DFT results

[r²SCAN+SOC] Y2GaAl4Si [Amm2], +0.75% biaxial strain in the (001) plane: calculated electronic band gap = 0.00 eV
[DD-RSH-CAM] C3H20N4O10 [No. 42]: calculated electronic band gap = 9.83 eV
[r²SCAN0] K2NiF4-type MnRb2F4: calculated electronic band gap = 5.25 eV
[PBEsol+DMFT] CoTaTi [No. 69], +4.5% biaxial strain in the (010) plane: calculated electronic band gap = 0.00 eV
[v2-sregTM] ordered ScSbSe1.5Te1.5 [No. 6], at 2 GPa: calculated electronic band gap = 0.37 eV
[PBEsol] K4LiCuAsBi [No. 8]: calculated electronic band gap = 0.75 eV
[DD-r²SCANH] Ge10H16O5 [No. 1], at 2 GPa: calculated electronic band gap = 4.94 eV
[rVV10] NiSbSe4 [No. 12], at 2 GPa: calculated electronic band gap = 0.00 eV
[MS1] CsInMo2O8 [P-3m1]: calculated electronic band gap = 4.67 eV
[r2SCAN] NbTaPbO6 [No. 2], P-1 order with 33% unlike pairs: calculated electronic band gap = 3.07 eV
[HISS] InCu6Ba2 [No. 164]: calculated electronic band gap = 0.00 eV
[HSE06] SnGd2LaO [No. 123] (remark: not the ground state): calculated electronic band gap = 0.00 eV
[PBEsol] Al4CoCr3 [No. 123]: calculated electronic band gap = 0.00 eV
[PBEsol+SOC] CrPt2Sn [Fm-3m] (remark: not the ground state): calculated electronic band gap = 0.00 eV
[HSE06] BaYFe2O5 [P4/mmm] (remark: not the ground state): calculated electronic band gap = 0.00 eV
[HSE06+D3] paraguanajuatite (Bi2Se3), +1.5% uniaxial strain along [1-100]: calculated electronic band gap = 0.88 eV [expt.: unstrained Bi2Se3 (tetradymite, R-3m): band gap = 0.27 eV (298 K)]